Simulation summary

Within r2SCAN meta-GGA, an O atom (bonded to 2 In, 1 Ga and 1 Zn; 3.82 Å from the defect) at interstitial H (charge +1; as a hydroxyl; nearest metals Zn at 2.6 Å, In at 2.6 Å, In at 2.7 Å, Ga at 3.3 Å and Ga at 3.6 Å) in amorphous InGaZnO<sub>4</sub> with a low mass density of 4.75 g cm⁻³ (remark: not checked against measurements; a learned potential made the glass; includes a lasting rearrangement of the glass; without the cell's charged background, about 0.2 eV higher per unit of positive charge; with the core hole its sign may differ) is found to have a ΔE<sub>B</sub>(O 1s, initial state) with respect to the pristine-film O average of 0.35 eV and an O 1s binding energy shift without final-state effects, relative to the same atom in the absence of the defect of 0.12 eV.